crystal, system, method, remark, surface density of contacts between the film's Al and the electrode's Mo [per nm²], shortest distance from a film aluminum atom to an electrode molybdenum atom [Å], average Al(film)–Mo(electrode) contact distance [Å], surface density of contacts between the film's Sc and the electrode's Mo [per nm²], shortest distance from a film scandium atom to an electrode molybdenum atom [Å], average Sc(film)–Mo(electrode) contact distance [Å]
wurtzite Al0.67Sc0.33N(0001) capacitor with short-circuited Mo(110) electrodes, "8 cation planes thick, ordered alloy with zigzag chains of the rarer cation, bcc Mo strained to fit the film, abrupt single-domain model, with Hf in place of all the outermost cations at its top interface, polarized away from the top interface, at the interface that the polarization points toward", r2SCAN+rVV10, not checked against measurements, 19.3, 2.74, 3.00, 15.7, 2.78, 3.43